Calculated properties

Within PBEsol on HSE06 geometries, Ni_{Ti} in rutile TiO₂ [P4₂/mnm, #136] (charge +2, spin 1, about Cs symmetry, nucleus: Ti with 6 O at 1.81 to 2.20 Å, 2.2 Å from the atom with the most spin) (remark: hardly checked against measurements for such a metal; a lower, rearranged state exists; the ground state is unsure; not a gapped ground state in this method) is found to have an isotropic ⁴⁷Ti hyperfine coupling a of 1.90 MHz and an axial ⁴⁷Ti hyperfine coupling b (A∥ = a + 2b) of -0.04 MHz.
interstitial H in a stack of amorphous ZrO₂ between TiN(001) electrodes with 5.2 extra O per nm² (within the electrode, d = 2.7 Å from interface 1, 8.6×10¹³ cm^-2) was studied in r2SCAN (remark: one site in one model; not checked against measurements), where its formation energy at the electrode's Fermi level (against H2 molecules) equals 2.38 eV.
The (Zr_{In} + V_{In}) complex in bixbyite In₂O₃ [Ia-3, #206] (charge -1, spin 1/2, on the In site with 6 O at a mean 2.18 Å and the In site with 6 O at a mean 2.19 Å, about C1 symmetry, nucleus: In with 6 O at 2.10 to 2.27 Å, 2.22 Å from the atom with the most spin) was studied in HSE06 (remark: this charge is never the stable one; the sign means little, as η is near 1), where its quadrupole coupling eQVzz/h of ¹¹⁵In equals 193 MHz and its field-gradient asymmetry η equals 0.98.
Within rev-vdW-DF2//r²SCAN+rVV10, the reaction O-H* + SiH3(NiPr2) → O-SiH3* + HNiPr2 (first ligand exchange) on hydroxylated bixbyite Y2O3(111), with 3.1 bridging OH per nm² (1.94 nm² cell) (remark: r2SCAN+rVV10 missed its lab check on barriers; a higher saddle may lie on the way) is found to have an activation barrier (from the adsorbed state) of 0.87 eV, a transition-state energy (relative to the separated reactants) of -0.18 eV and a reverse barrier (from the adsorbed products) of 0.53 eV.
Within rev-vdW-DF2, MoOCl₄(ads) → MoOCl₃(ads) + Cl(ads) on Si-terminated Mo₃Si(110), N(CH₃)₂-precovered at 3.0 nm⁻² (slab cell with a surface area of 1.35 nm²) (remark: the layer rearranges into a higher form than its reference, and a lower one may exist) is found to have a Mo-Cl distance in the transition state (breaking bond) of 3.16 Å, a magnitude of the transition state's imaginary frequency (rigid slab) of 51 cm-1, a net Bader charge on the adsorbate in the transition state of -2.52 e and a zero-point correction to the forward barrier of -0.01 eV.
the reaction Si3H8* → SiH3SiH2SiH2* + H* on Si-terminated tetragonal MoSi2(112) precovered with 9.7 CO per nm² (1.24 nm² cell) was studied in rev-vdW-DF2 (remark: the layer has a lower arrangement that the search missed; the surface itself rearranges; counts from the reactant's rearranged layer; the top may be too high, as its layer is in a higher form than the reactant's; may include a further rebuilding of the surface), where its Si-H distance in the transition state (breaking bond) equals 1.83 Å, its magnitude of the transition state's imaginary frequency (rigid slab) equals 728 cm-1, its net Bader charge on the adsorbate in the transition state equals 0.01 e and its zero-point correction to the forward barrier equals -0.07 eV.
Within r2SCAN, an O atom (bonded to 1 Ga and 2 Zn; 3.27 Å from the defect) at an O vacancy with one H 2.1 Å away (charge -1; as H on metal; the missing O was bonded to 1 In, 1 Ga and 1 Zn; the metals nearest to the vacant site are Zn at 1.5 Å, Ga at 1.6 Å, In at 2.4 Å, Ga at 3.1 Å and Zn at 3.3 Å) in amorphous In-Ga-Zn-O (In:Ga:Zn = 1:3:2) (remark: such values missed their lab check; a learned potential made the glass; the structure isn't a minimum in HSE06; metals trap two of the electrons, and in HSE06 such forms are almost never as stable as charge +1; the sign means little, as η is near 1) is found to have a quadrupole coupling C_Q of ¹⁷O of -3.52 MHz and a field-gradient asymmetry η of 1.
Within harmonic transition-state theory on RPBE//rev-vdW-DF2, the reaction Co(acac)2* → Co(acac)* + acac* on Co/Si-terminated CoSi(100) precovered with 10.2 H per nm² (1.56 nm² cell, acac: acetylacetonate) (remark: DFT didn't follow the whole path; may be too fast, as any rise to the separated fragments isn't counted; the reactant is unbound in this method, so this means little) is found to have a log10 of the forward rate constant in s⁻¹ (200 °C) of 1.5, a log10 of the forward rate constant in s⁻¹ (300 °C) of 3.8 and a log10 of the forward rate constant in s⁻¹ (400 °C) of 5.4.
A C atom (in C16H41HfN4, which has no bond to the surface; bonded to 2 H, N and C; C-N 1.46 Å, C-C 1.53 Å; one of 5 alike) of reacted Hf(NEt2)4 (turned into C16H41HfN4 (with H from the slab, with no bond to the surface)) on Ru(0001) with 1 ML of H in fcc sites (adsorption density 0.63 nm⁻²) was studied in RPBE ΔSCF on r²SCAN+rVV10 geometries (remark: not checked against measurements; other products may be lower; the hole is probably overscreened in this small cell; a charge-transfer final state, so the main line may lie higher), where its core-level C 1s binding-energy shift (relative to C bonded to 2 H, N and C in gaseous Hf(NEt2)4, a mean over 8 such atoms, after adding the adsorbate-free surface's work function) equals 0.90 eV.
Within r2SCAN, an O atom (bonded to 2 In and 2 Zn; 3.33 Å from the defect) at an O vacancy (charge +2; the missing O was bonded to 4 Zn; nearest metals Zn at 2.2 Å, Zn at 2.5 Å, Zn at 2.6 Å, Ga at 3.3 Å and Ga at 3.6 Å) in amorphous In-Ga-Zn oxide (In:Ga:Zn = 1:1:2) (remark: such values missed their lab check; a learned potential made the glass) is found to have a quadrupole coupling C_Q of ¹⁷O of -2.41 MHz and a field-gradient asymmetry η of 0.19.
gaseous SiClBr2I (name: dibromochloroiodosilane) was studied in binary-encounter-Bethe (BEB) theory on G0W0 levels//ωB97X-D3(BJ) (remark: not checked against measurements), where its total electron-impact ionization cross section at 12 eV equals 0.898 Å², its total electron-impact ionization cross section at 15 eV equals 4.08 Å², its total electron-impact ionization cross section at 20 eV equals 9.24 Å², its total electron-impact ionization cross section at 30 eV equals 15.5 Å², its total electron-impact ionization cross section at 50 eV equals 19.5 Å² and its total electron-impact ionization cross section at 70 eV equals 19.6 Å².
Within HSE06 on r²SCAN geometries, an O atom (bonded to 3 Ga at 1.85 to 1.95 Å) in amorphous gallium zinc oxide with an atomic Ga:Zn ratio of 2:1 (sample 7, generated by quenching, no defect introduced) (remark: such values missed their lab check; a learned potential made the glass) is found to have a quadrupole coupling C_Q of ¹⁷O of 5.55 MHz.